Task: estimate the HISS result for scheelite-type BaWO4 (r2SCAN-optimized structure).
Answer: calculated energy band gap 7.12 eV

Task: estimate the r²SCAN+D3 result for tetragonal ZnSnSb2 (space group I-42d).
Answer: calculated energy band gap 0.27 eV
As measured, it has a band gap of 0.4 eV (chalcopyrite, 298 K).